Calculated properties

LDA run on AgSn5Sb4 (Fmmm), In substituting for Sn (next to 1 Ag and 5 Sb), 1 in 15 (remark: doubtful: it includes the strain energy of another functional's geometry) finished: substitution energy = -0.1 eV
r²SCAN run on ZnLi₂SiS₄ (C2) finished: median energy of the optical transitions = 7.455 eV
GGA-PBEsol run on IrPbNaH₆ (F4̄3m), Mn dopant on an Ir site (Mn(Ir)), 1/4 substitution finished: substitution energy = 2.4 eV
rev-vdW-DF2 run on Sn₃TaTe₆Se₂ (Pm) finished: volume = 30 Å³/atom
MACE-MPA-0 (machine-learned potential) run on MnAl2Ga (P42/mnm) finished: elastic constant C44 = 73.70 GPa, highest zone-centre vibration of the computed cell = 334.7 cm⁻¹, energy of mixing from MnGa3 and MnAl3 in the P42/mnm structure = -1.211 meV/atom, Poisson's ratio (Hill average) = 0.266, longitudinal speed of sound in a polycrystal = 6.023 km/s, transverse speed of sound in a polycrystal = 3.399 km/s
HSE06+D3(BJ) run on Sn₂Se₃ (R3̄m), two-dimensional crystal, 2-layer finished: work function = 5.0 eV
GGA-PBEsol run on CoAu5 (P4/mmm) finished: volume = 16 Å³/atom
GGA-PBEsol run on Ga₄YLa₃ (P4/mmm), neutral La vacancy (V(La)) (8-fold site), calculated in a cell of 32 atoms finished: density of states within about 0.4 eV of the Fermi level = 0.680 states/eV per atom
HSE run on Al₃Ga₃P₅As (P2), Zn dopant on an Al site (Zn(Al)) (next to 1 As and 3 P), 1/6 substitution (remark: doubtful: it includes the strain energy of another functional's geometry) finished: substitution energy = 1.8 eV
TM run on MgHgTe2 (P3m1), (11-20) surface, 9.2 Å film finished: electron affinity = 3.8 eV
r²SCAN+SOC run on Nb₄B₂SnS (P6̄m2), (112̄0) surface, 4.9-Å-thick slab finished: density of states within about 0.2 eV of the Fermi level = 0.445 states/eV per atom
r²SCAN run on ordered W₀.₂₅Mo₀.₇₅ (Pm3̄n), neutral Mo vacancy (V(Mo)), calculated in a cell of 32 atoms finished: density of states within about 0.4 eV of the Fermi level = 0.621 states/eV per atom
r²SCAN+D3(BJ) run on Sn₄Ti₇ (C2/m) finished: density of states within about 0.4 eV of the Fermi level = 0.940 states/eV per atom
LDA run on Hf₂Mg₃ (R3̄m), (112̄0) surface, 11.1-Å-thick slab finished: work function = 3.0 eV
GGA-PBEsol run on In₃Ti₄ (P6₃/m) finished: lowest optical phonon at the zone centre (negative if imaginary) = 85.71 cm⁻¹
HSE run on Ca₂SrNSb (P4/mmm) finished: calculated band gap = 0.9 eV